r2SCAN+rVV10 run on OH adsorbate on a bare α-Al2O3(0001) slab, not dissociated, surface concentration 0.73E14 cm-2 finished: shortest bond from adsorbate O to surface Al = 1.73 Å, largest Δd(O-H) on adsorption = -0.015 Å